AlScIn2O6 (No. 8) / DFT-PBE (remark: doubtful: the cell and its end members may not have kept one structure) / mixing energy relative to InScO3 and InAlO3 in the C2/m structure: 32.16 meV/atom